Pd2In3, slab cut parallel to the (100) plane, about 11 Å thick, with Tl for the outermost In by DFT (PBEsol) → workfunction 4.3 eV
tetragonal Ba3Mg2(101) (space group P4/mmm, #123), 16.8 Å film by HSE03 → workfunction 2.7 eV
monoclinic MoSi3C4(010) (space group Cm, #8), 4.6 Å film by DFT (PBEsol) → workfunction 4.8 eV
orthorhombic YbPdZn(001) (space group Pnma, #62), 15.6 Å film by N12 → workfunction 2.5 eV
MgZrZn2, (110) film, about 12 Å thick, with Hf for the outermost Mg by HSE12s → workfunction 4.3 eV
rhombohedral La4N2O(11-20) (space group R-3m, #166), 9.1 Å film by HSE06 hybrid DFT → workfunction 2.6 eV
monoclinic Ca8PtIn2(001) (space group C2/m, #12), 13.5 Å film by DFT (PBEsol) → workfunction 3.0 eV
cubic LaN2(110) (space group Fm-3m, #225), 8.1 Å film by r²SCAN+SOC (remark: doubtful: the cells may differ in a second way, such as a distortion that only some of them made, so their differences needn't come from the stated change) → workfunction 1.8 eV
Ti4AlC2S (space group P-6m2), (11-20) surface, 4.7 Å film by DFT (PBEsol) → workfunction 3.9 eV
Co2Cu2Al (space group I4/mmm), (001) surface, 7.1 Å film by DFT-LDA → workfunction 4.9 eV
hexagonal TaCrAlC(11-20) (space group P-6m2, #187), 6.0 Å film by HSE06 hybrid DFT → workfunction 3.8 eV
cubic Y6Al2C(111) (space group Fm-3m, #225), 5.5 Å film by HISS → workfunction 3.7 eV
Ta2S, sheet by DFT-LDA → workfunction 4.1 eV
monoclinic MoReS3Te (space group Pm, #6), freestanding sheet, 5 layers by vdW-DF2 (remark: doubtful) → workfunction 4.2 eV
tetragonal Ca3Mg2Ag(110) (space group P4/mmm, #123), 7.9 Å film by HSE06 hybrid DFT → workfunction 2.9 eV
tetragonal MoIr2Al(110) (space group P4/mmm, #123), 8.0 Å film by r2SCAN meta-GGA → workfunction 4.8 eV